First-principles data

C3 Hf4 S1 (R-3m), neutral interstitial H, supercell of 32 atoms by r2SCAN-L => density of states within about 0.4 eV of the Fermi level 0.252 states/eV per atom
As2 Gd1 Ni4 (P42/mnm), (001) slab, thickness t = 9.3 Å by HSE12s => net magnetic moment 1.54 μB/atom